Calculated properties

compound  space group  system  functional  result
cubic TiIr2Ge  Fm-3m  -  LDA (VWN)  calculated band gap 0.0 eV
tetragonal scheelite bismuth vanadate  I4_1/a  (001)-plane biaxial strain: +1.6%  WC  calculated smallest direct gap 2.322 eV